Calculated properties

Q: What does r²SCAN give for alpha-NbO₂ (I4₁/a, No. 88) (at 300 K)?
A: The third-order anharmonic force in classically sampled thermal configurations as a percent of the harmonic force is 16, the percentage contribution of four-phonon processes to the scattering of heat-carrying phonons is 4 and the coherence contribution to lattice thermal conductivity in percent is 18.

Task: estimate the r²SCAN result for Hg₂ZnS₃ (Cmc2₁, No. 36) (at 300 K).
Answer: third-order anharmonic force in classically sampled thermal configurations as a percent of the harmonic force 25, percentage contribution of four-phonon processes to the scattering of heat-carrying phonons 33 and coherence contribution to lattice thermal conductivity in percent 15

Task: estimate the r²SCAN+rVV10 result for Sr₃In₂As₄ (C2/c, No. 15) (at 300 K).
Answer: third-order anharmonic force in classically sampled thermal configurations as a percent of the harmonic force 19, percentage contribution of four-phonon processes to the scattering of heat-carrying phonons 17 and coherence contribution to lattice thermal conductivity in percent 19

Task: estimate the r²SCAN+rVV10 result for HfSnO₃ (R3̄, No. 148) (at 300 K).
Answer: third-order anharmonic force in classically sampled thermal configurations as a percent of the harmonic force 16, percentage contribution of four-phonon processes to the scattering of heat-carrying phonons 5 and coherence contribution to lattice thermal conductivity in percent 1

Task: estimate the r²SCAN result for Zn3InGaO6 (R3m) (at 300 K).
Answer: third-order anharmonic force in classically sampled thermal configurations as a percent of the harmonic force 19, percentage contribution of four-phonon processes to the scattering of heat-carrying phonons 7 and coherence contribution to lattice thermal conductivity in percent 1

Q: What does r²SCAN+U give for Sr₂MnSbO₆ (I4/m, No. 87) (at 600 K)?
A: The third-order anharmonic force in classically sampled thermal configurations as a percent of the harmonic force is 21, the percentage contribution of four-phonon processes to the scattering of heat-carrying phonons is 18 and the coherence contribution to lattice thermal conductivity in percent is 24.

Q: What does r²SCAN give for LiNbO3-type ZnGeO3 (R3c) (at 600 K)?
A: The third-order anharmonic force in classically sampled thermal configurations as a percent of the harmonic force is 19, the percentage contribution of four-phonon processes to the scattering of heat-carrying phonons is 14 and the coherence contribution to lattice thermal conductivity in percent is 17.

Q: What does r²SCAN give for CuFeCr₄Se₄S₄ (F4̄3m, No. 216) (at 600 K)?
A: The third-order anharmonic force in classically sampled thermal configurations as a percent of the harmonic force is 24, the percentage contribution of four-phonon processes to the scattering of heat-carrying phonons is 14 and the coherence contribution to lattice thermal conductivity in percent is 7.